First-principles data

formula & space group & system & theory & calculated band gap [eV] \\
\hline
Cd$_{2}$ZnTe$_{3}$ & Imm2 & (100) face, 6.7 Å thick film & HSE06@PBE & 2.29 \\
Al$_{2}$PCl & Pmn2$_{1}$ & - & HSE06@PBE & 1.27 \\